DFT results

PBE gives the neutral point defect O<sub>i</sub> in Fe (space group #139) (simulation box of 32 atoms) (remark: doubtful: the result may have an error that comes from the set-up or the analysis) an electronic DOS in a window of about ±0.4 eV centered on the Fermi energy of 1.279 states/eV per atom.

r²SCAN gives TaNb<sub>2</sub>C<sub>3</sub> (space group #139) an electronic DOS in a window of about ±0.4 eV centered on the Fermi energy of 0.307 states/eV per atom.

r2SCAN+D3(BJ) predicts that the point defect As<sub>Se</sub> (site 7 of 7) in Zr<sub>2</sub>Pt<sub>3</sub>S<sub>3</sub>Se<sub>7</sub> (space group #156) (As doping level: 4.76%) has an electronic DOS in a window of about ±0.4 eV centered on the Fermi energy of 0.147 states/eV per atom.

LDA predicts that the point defect As<sub>Se</sub> in a sheet of FeSe (As doping level: 25%) (remark: doubtful) has an electronic DOS in a window of about ±0.4 eV centered on the Fermi energy of 0.916 states/eV per atom, a total spin magnetic moment of the cell of 0.003 μ_B and a largest local magnetic moment (spin contribution) of 0.001 μ_B.

r²SCAN predicts that Mo<sub>6</sub>RhNi (space group #200) has an electronic DOS in a window of about ±0.4 eV centered on the Fermi energy of 1.110 states/eV per atom.

PBE predicts that Fe<sub>2</sub>Co<sub>3</sub>Ni<sub>3</sub> (space group #115) has an electronic DOS in a window of about ±0.4 eV centered on the Fermi energy of 0.860 states/eV per atom, a spin polarisation near the Fermi level of -42.65 % and a largest local magnetic moment (spin contribution) of 2.727 μ_B.

PBEsol predicts that ThRu<sub>2</sub>B<sub>2</sub> (space group #70) has an electronic DOS in a window of about ±0.4 eV centered on the Fermi energy of 0.361 states/eV per atom.

r²SCAN gives O substituting for N in TaNbCN (space group P3m1) (11.1% O) an electronic DOS in a window of about ±0.4 eV centered on the Fermi energy of 0.464 states/eV per atom.

PBEsol predicts that B<sub>4</sub>P<sub>2</sub>AsBi (space group #25) has an electronic DOS in a window of about ±0.4 eV centered on the Fermi energy of 0.031 states/eV per atom.

PBE+D3(BJ) gives Ga substituting for Ag in CaAg (space group Cmcm) (1 in 12) an electronic DOS in a window of about ±0.4 eV centered on the Fermi energy of 0.594 states/eV per atom.

r²SCAN gives FePtNi<sub>6</sub> (space group #123) an electronic DOS in a window of about ±0.4 eV centered on the Fermi energy of 0.940 states/eV per atom, a spin polarisation near the Fermi level of -65.92 % and a largest local magnetic moment (spin contribution) of 3.168 μ_B.

PBE gives the point defect Ca<sub>Y</sub> in MgY<sub>2</sub>Ge<sub>2</sub> (space group #127) (1 out of 12) an electronic DOS in a window of about ±0.4 eV centered on the Fermi energy of 0.346 states/eV per atom.

rev-vdW-DF2 gives TaMo2CrN4 (space group P3m1) (remark: doubtful: a missing or small moment may come from starting with too little spin, or none) an electronic DOS in a window of about ±0.4 eV centered on the Fermi energy of 0.430 states/eV per atom.

PBEsol gives Mg<sub>2</sub>Hg (space group #62) an electronic DOS in a window of about ±0.4 eV centered on the Fermi energy of 0.324 states/eV per atom.

PBEsol predicts that the point defect Bi<sub>Te</sub> (next to 3 Cd and 3 Mg) in CdMg<sub>4</sub>SeTe<sub>4</sub> (space group #166) (1 out of 12) has an electronic DOS in a window of about ±0.4 eV centered on the Fermi energy of 0.181 states/eV per atom.

vdW-DF gives HfSnS<sub>4</sub> (space group #12) an electronic DOS in a window of about ±0.4 eV centered on the Fermi energy of 0.139 states/eV per atom.

PBEsol predicts that the neutral point defect V<sub>Ge</sub> (site 3 of 3) in Si<sub>2</sub>CGe (space group #25) (simulation box of 32 atoms) (remark: doubtful) has an electronic DOS in a window of about ±0.4 eV centered on the Fermi energy of 0.190 states/eV per atom.

revPBE gives the neutral point defect V<sub>B</sub> in MoB<sub>4</sub> (space group #71) (simulation box of 40 atoms) an electronic DOS in a window of about ±0.4 eV centered on the Fermi energy of 0.187 states/eV per atom.

GFN1-xTB (tight binding) gives Si3C (space group P3m1) an electronic DOS in a window of about ±0.4 eV centered on the Fermi energy of 0.105 states/eV per atom.

TPSS predicts that Ti2MoCN2 (space group P-6m2) has an electronic DOS in a window of about ±0.4 eV centered on the Fermi energy of 0.560 states/eV per atom.

r²SCAN gives SrAuSi<sub>3</sub> (space group #107) an electronic DOS in a window of about ±0.4 eV centered on the Fermi energy of 0.261 states/eV per atom.

rev-vdW-DF2 predicts that TiNbSi<sub>4</sub> (space group #38) has an electronic DOS in a window of about ±0.4 eV centered on the Fermi energy of 0.400 states/eV per atom.

r²SCAN gives the point defect Sb<sub>Sn</sub> in SnCoO<sub>2</sub> (space group #166) (1 out of 7) an electronic DOS in a window of about ±0.4 eV centered on the Fermi energy of 0.226 states/eV per atom.

RPBE predicts that TiRuNiAl (space group #99) has an electronic DOS in a window of about ±0.4 eV centered on the Fermi energy of 0.454 states/eV per atom.